interstitial H in amorphous In-Ga-Zn oxide (In:Ga:Zn = 2:1:2), 161-atom sample no. 3
functional: HSE06 (relaxed in HSE06) + transition-state theory with r2SCAN prefactors
remark: a learned potential made the glass; the activation energy is too high, to judge by measurements
lg(D / cm² s⁻¹) at 100 °C for q = +1: -15.4
lg(D / cm² s⁻¹) at 200 °C for q = +1: -12.6
lg(D / cm² s⁻¹) at 300 °C for q = +1: -10.8
lg(D / cm² s⁻¹) at 400 °C for q = +1: -9.6

an O vacancy in amorphous In-Zn oxide (In:Zn = 5:1), 174-atom sample no. 1
functional: HSE06 + transition-state theory with r2SCAN prefactors
remark: a learned potential made the glass; not checked against measurements
log10 D (cm²/s) at 100 °C, EF at the CBM, with trapping in charge state 0: -18.1
log10 D (cm²/s) at 200 °C, EF at the CBM, with trapping in charge state 0: -14.6
log10 D (cm²/s) at 300 °C, EF at the CBM, with trapping in charge state 0: -12.3
log10 D (cm²/s) at 400 °C, EF at the CBM, with trapping in charge state 0: -10.8

interstitial H in amorphous In-Ga-Zn oxide (In:Ga:Zn = 3:1:2), 168-atom sample no. 2
functional: HSE06 + transition-state theory with r2SCAN prefactors
remark: a learned potential made the glass; the activation energy is too high, to judge by measurements; the highest saddle's energy is only estimated
lg(D / cm² s⁻¹) at 100 °C for q = +1: -22.1
lg(D / cm² s⁻¹) at 200 °C for q = +1: -17.6
lg(D / cm² s⁻¹) at 300 °C for q = +1: -14.7
lg(D / cm² s⁻¹) at 400 °C for q = +1: -12.7

interstitial H in amorphous InGaZnO4 (cooled at 270 K/ps), 168-atom sample no. 7
functional: HSE06 + transition-state theory with r2SCAN prefactors
remark: a learned potential made the glass; the activation energy is too high, to judge by measurements
lg(D / cm² s⁻¹) at 100 °C for q = +1: -18.1
lg(D / cm² s⁻¹) at 200 °C for q = +1: -14.4
lg(D / cm² s⁻¹) at 300 °C for q = +1: -12.0
lg(D / cm² s⁻¹) at 400 °C for q = +1: -10.4

hydrogen interstitial (H_i) in a-In-Ga-Zn-O with In:Ga:Zn = 1:3:2, 168-atom sample no. 1
functional: HSE06 (relaxed in HSE06) + transition-state theory with r2SCAN prefactors
remark: a learned potential made the glass; the activation energy is too high, to judge by measurements
lg(D / cm² s⁻¹) at 100 °C for q = +1: -19.8
lg(D / cm² s⁻¹) at 200 °C for q = +1: -15.8
lg(D / cm² s⁻¹) at 300 °C for q = +1: -13.2
lg(D / cm² s⁻¹) at 400 °C for q = +1: -11.4

H_i in a-In-Ga-O (In:Ga = 2:1), mean over samples
functional: HSE06 + transition-state theory with r2SCAN prefactors
remark: a learned potential made the glass; the activation energy is too high, to judge by measurements
lg(D / cm² s⁻¹) at 100 °C for q = +1: -18.9
lg(D / cm² s⁻¹) at 200 °C for q = +1: -15.2
lg(D / cm² s⁻¹) at 300 °C for q = +1: -12.8
lg(D / cm² s⁻¹) at 400 °C for q = +1: -11.1

an O vacancy in amorphous In-Ga oxide (In:Ga = 1:5), 180-atom sample no. 3
functional: HISS + transition-state theory with r2SCAN prefactors
remark: a learned potential made the glass; not checked against measurements; corrected for the glass's own relaxation
log10 D (cm²/s) at 100 °C, EF at the CBM, with trapping in charge state 0: -34.1
log10 D (cm²/s) at 200 °C, EF at the CBM, with trapping in charge state 0: -27.1
log10 D (cm²/s) at 300 °C, EF at the CBM, with trapping in charge state 0: -22.5
log10 D (cm²/s) at 400 °C, EF at the CBM, with trapping in charge state 0: -19.2

interstitial H in amorphous Ga-Zn oxide (Ga:Zn = 1:2), 156-atom sample no. 3
functional: HISS + transition-state theory with r2SCAN prefactors
remark: a learned potential made the glass; the activation energy is too high, to judge by measurements
log10 D (cm²/s) at 100 °C, EF at the CBM, with trapping in charge state -1: -23.2
log10 D (cm²/s) at 200 °C, EF at the CBM, with trapping in charge state -1: -18.3
log10 D (cm²/s) at 300 °C, EF at the CBM, with trapping in charge state -1: -15.1
log10 D (cm²/s) at 400 °C, EF at the CBM, with trapping in charge state -1: -12.9

oxygen vacancy (V_O) in amorphous gallium zinc oxide with Ga:Zn = 2:1, 168-atom sample no. 3
functional: HSE06 (relaxed in HSE06) + transition-state theory with r2SCAN prefactors
remark: a learned potential made the glass; not checked against measurements
log10 D (cm²/s) at 100 °C, EF at the CBM, with trapping in charge state 0: -27.8
log10 D (cm²/s) at 200 °C, EF at the CBM, with trapping in charge state 0: -21.9
log10 D (cm²/s) at 300 °C, EF at the CBM, with trapping in charge state 0: -18.1
log10 D (cm²/s) at 400 °C, EF at the CBM, with trapping in charge state 0: -15.4

an O vacancy in amorphous In-Ga-Zn oxide (In:Ga:Zn = 1:1:4), 156-atom sample no. 4
functional: HSE06 (relaxed in HSE06) + transition-state theory with r2SCAN prefactors
remark: a learned potential made the glass; not checked against measurements; the highest saddle's energy is only estimated
lg(D / cm² s⁻¹) at 100 °C for q = +2: -21.1
lg(D / cm² s⁻¹) at 200 °C for q = +2: -16.8
lg(D / cm² s⁻¹) at 300 °C for q = +2: -14.0
lg(D / cm² s⁻¹) at 400 °C for q = +2: -12.0

oxygen vacancy in amorphous In–Ga–Zn–O (In:Ga:Zn = 1:1:2), 162-atom sample no. 1
functional: HSE06 (relaxed in HSE06) + transition-state theory with r2SCAN prefactors
remark: a learned potential made the glass; not checked against measurements; corrected for the glass's own relaxation
lg(D / cm² s⁻¹) at 100 °C for q = +2: -18.5
lg(D / cm² s⁻¹) at 200 °C for q = +2: -15.0
lg(D / cm² s⁻¹) at 300 °C for q = +2: -12.9
lg(D / cm² s⁻¹) at 400 °C for q = +2: -11.4

H_i in a-Ga-Zn-O (Ga:Zn = 5:1), 174-atom sample no. 7
functional: r2SCAN + transition-state theory
remark: a learned potential made the glass; the activation energy is too high, to judge by measurements
lg(D / cm² s⁻¹) at 100 °C for q = +1: -16.5
lg(D / cm² s⁻¹) at 200 °C for q = +1: -13.3
lg(D / cm² s⁻¹) at 300 °C for q = +1: -11.2
lg(D / cm² s⁻¹) at 400 °C for q = +1: -9.8

interstitial H in amorphous Ga-Zn oxide (Ga:Zn = 1:1), 162-atom sample no. 2
functional: HISS + transition-state theory with r2SCAN prefactors
remark: a learned potential made the glass; the activation energy is too high, to judge by measurements
log10 D (cm²/s) at 100 °C, EF at the CBM, with trapping in charge state -1: -28.0
log10 D (cm²/s) at 200 °C, EF at the CBM, with trapping in charge state -1: -22.3
log10 D (cm²/s) at 300 °C, EF at the CBM, with trapping in charge state -1: -18.6
log10 D (cm²/s) at 400 °C, EF at the CBM, with trapping in charge state -1: -15.9

hydrogen interstitial (H_i) in a-In-Ga-Zn-O with In:Ga:Zn = 4:2:3, 168-atom sample no. 2
functional: HISS + transition-state theory with r2SCAN prefactors
remark: a learned potential made the glass; the activation energy is too high, to judge by measurements; the highest saddle's energy is only estimated
lg(D / cm² s⁻¹) at 100 °C for q = +1: -21.6
lg(D / cm² s⁻¹) at 200 °C for q = +1: -17.2
lg(D / cm² s⁻¹) at 300 °C for q = +1: -14.3
lg(D / cm² s⁻¹) at 400 °C for q = +1: -12.3

oxygen vacancy (V_O) in amorphous indium gallium oxide with In:Ga = 1:1, 180-atom sample no. 5
functional: HISS + transition-state theory with r2SCAN prefactors
remark: a learned potential made the glass; not checked against measurements
lg(D / cm² s⁻¹) at 100 °C for q = +2: -15.1
lg(D / cm² s⁻¹) at 200 °C for q = +2: -12.4
lg(D / cm² s⁻¹) at 300 °C for q = +2: -10.6
lg(D / cm² s⁻¹) at 400 °C for q = +2: -9.4

interstitial H in amorphous Ga2O3, mean over samples
functional: HSE06 (relaxed in HSE06) + transition-state theory with r2SCAN prefactors
remark: a learned potential made the glass; the activation energy is too high, to judge by measurements
lg(D / cm² s⁻¹) at 100 °C for q = +1: -19.1
lg(D / cm² s⁻¹) at 200 °C for q = +1: -15.4
lg(D / cm² s⁻¹) at 300 °C for q = +1: -13.0
lg(D / cm² s⁻¹) at 400 °C for q = +1: -11.3